Simulation summary

Q: What does PET-OMat-S (machine-learned potential) give for MgNi5AsP in #15?
A: The bulk modulus B is 140 GPa.

Task: estimate the DFT (r2SCAN) result for RuBiPb in #43.
Answer: bulk modulus B 80 GPa

Task: estimate the DFT-PBEsol result for Y3Cu4Zn2 in #12.
Answer: bulk modulus B 84 GPa

Task: estimate the SevenNet-l3i5 (machine-learned potential) result for NaAuPbSe2 in P2/c.
Answer: bulk modulus B 17 GPa